Calculated properties

Formula & System & Theory & Remark & Energy relative to the separated atoms at R = 1.4 Å [eV] & Energy relative to the separated atoms at R = 1.5 Å [eV] & Energy relative to the separated atoms at R = 1.6 Å [eV] & Energy relative to the separated atoms at R = 1.8 Å [eV] & Energy relative to the separated atoms at R = 2 Å [eV] & Energy relative to the separated atoms at R = 2.2 Å [eV] \\
\hline
Sn–Te pair (neutral atoms, isolated) & lowest-energy electronic solution found, vs. two non-interacting atoms & scalar-relativistic Hartree-Fock & not checked against measurements & 56.42 & 37.76 & 25.03 & 10.00 & 2.710 & -0.566 \\